DFT results

Task: estimate the DFT (PBE) result for Sn3SiO8 (R-3, no. 148) (on the lattice of Sn3GeO8).
Answer: mean distance to the nearest neighbour 1.952 Å and mean distance from the Si site to its 6 nearest neighbours 1.873 Å

Q: What does DFT (PBE) give for SiGe (P3m1)?
A: The volume is 22.1 Å³/atom.

Q: What does DFT (PBE) give for MgCdZnO3 (Imm2, no. 44)?
A: The transverse speed of sound in a polycrystal is 2.538 km/s and the elastic Debye temperature is 355.7 K.

Q: What does rigid-ion Morse (force field) give for GeSi3O8 (Cmmm, no. 65) (+1.6% biaxial strain in the (001) plane)?
A: The volume is 8.8 Å³/atom.